| Crystal | Space group | Case | lab value | Functional | Remark | Result |
|---|---|---|---|---|---|---|
| Br6 Cs2 O18 Pt1 | R$\bar{3}$ | - | - | DFT-r2SCAN | - | atomic volume 17.3 Å³/atom |
| Cu4 Hf3 Si4 | Immm | - | - | DFT-r2SCAN | - | total magnetic moment per atom 0.00 μB per atom |
| Al1 O6 Sb1 Th1 | P$\bar{3}$1c | ion: O, by: vacancy, directions: 3 | - | HSE06 (on a learned potential's structures, which DFT didn't relax again where its forces were small, with any size correction from that potential's own relaxations, and in HSE06's lattice) | here with no correction for the supercell's size | HSE06 migration energy for three-dimensional vacancy-mediated O diffusion 2.18 eV |
| NaCl-type TmP | - | - | - | DFT-r2SCAN | - | bulk modulus K 96 GPa |
| Mn2 Ni6 O18 Pb1 Te3 | P6$_{3}$/m | - | - | r2SCAN+U | - | atomic volume 11.0 Å³/atom |
| Mo3 Ta2 | I4/mmm | (110) facet | - | DFT-r2SCAN | on (110), next to Mo and Ta | r²SCAN co-adsorption energy of adjacent H$_{2}$O fragments -2.86 eV |
| Nb1 O1 Sc3 | Pm$\bar{3}$m | - | - | DFT-r2SCAN | - | total magnetic moment per atom 0.21 μB per atom |
| Br6 Pb1 Pt1 | C2/c | - | - | r2SCAN+rVV10 | - | atomic volume 29.6 Å³/atom |
| Co1 K2 O2 | P2$_{1}$/c | - | - | r2SCAN+U | - | bulk modulus K 35 GPa |
| O16 Sn1 Ti5 Zn4 | Cm | - | - | evGW0 | - | calculated energy band gap 5.03 eV |
| CaMg3O4 | Pm-3m | (310) surface | - | r2SCAN+rVV10 | - | surface energy 1.28 J/m² |
| Y3GaO | Cmcm | (010) surface | - | DFT-r2SCAN | - | surface energy 1.04 J/m² |
| Al1 Ga3 N4 | Pm | - | - | r2SCAN+rVV10 | - | conduction-band effective mass 0.23 mₑ |
| Ni1 Pr2 Zn1 | Amm2 | - | - | DFT-r2SCAN | - | atomic volume 24.5 Å³/atom |
| Ca2 Cu1 P3 Zn2 | P6$_{3}$/mmc | - | - | DFT-HSE06 | - | calculated direct band gap 1.27 eV |
| Mo3 N2 | Fddd | - | - | r2SCAN+rVV10 | - | ρ 9.45 g cm⁻³; energy above the convex hull of competing phases 52 meV atom⁻¹; cohesive energy per atom 5.96 eV per atom; DOS at the Fermi level 0.43 per eV per atom |
| Au1 Ba1 Ga1 | P2$_{1}$3 | (401) facet | - | r2SCAN+rVV10 | - | work function φ 3.03 eV |
| Mg16S15I | I-43m | - | - | r2SCANh | - | calculated energy band gap 0.00 eV |
| Se2 Ta3 | I4/mmm | - | - | rev-vdW-DF2 | - | total magnetic moment per atom 0.00 μB per atom |
| Cu15 Ge8 S32 Tl1 Zn8 | P$\bar{4}$ | (101) facet | - | DFT-r2SCAN | - | surface energy 0.44 J/m² |
| YSbSe3 | P21/m | neutral Sb vacancy, Sb-rich | - | r2SCAN+rVV10 | - | defect formation energy 2.63 eV |
| Cd1 N1 Zr3 | Pm$\bar{3}$m | (111) facet | - | DFT-r2SCAN | - | surface energy 1.95 J/m² |
| PrVO4 | I41/amd | - | - | DFT-r2SCAN | - | O vacancy formation energy E$_{vac}$ at the surface 5.01 eV |
| Cs2 Mn3 S4 | Ibam | - | - | r2SCAN+U | - | heat of formation -1.31 eV per atom |
| Ba2LaBiO6 | C2/m | - | - | DFT-HSE06 | - | total magnetic moment per atom 0.00 μB per atom |
| Cd15 S8 Se16 Sr1 Zn8 | P1 | - | - | HSEsol | - | heat of formation -0.83 eV per atom |
| Gd1 Ni3 | R$\bar{3}$m | (0001) facet | - | DFT-r2SCAN | - | surface energy 1.55 J/m² |
| double perovskite Ba$_{2}$MgMoO$_{6}$ | - | (111) facet | - | r2SCAN+U | - | surface energy 1.21 J/m² |
| B2 Fe6 Ga1 | Immm | Ni$_{\mathrm{i}}$ | - | DFT-r2SCAN | - | ΔV on adding one Ni atom 16.2 Å^3; change in total magnetic moment of the cell on adding one Ni atom 1.24 Bohr magnetons |
| Be1 Ge2 N4 Zn1 | Pc | - | - | DFT-HSE06 | - | calculated energy band gap 3.97 eV |
| cubic BaSnO3 | Pm-3m | - | band gap 3.0 eV | DD-r2SCANH with spin-orbit coupling | - | calculated energy band gap 3.56 eV |
| Hg1 In2 S4 | Fd$\bar{3}$m | - | band gap 2.0 eV (spinel, 300 K, direct, optical) | G0W0 with spin-orbit coupling | - | calculated energy band gap 1.57 eV |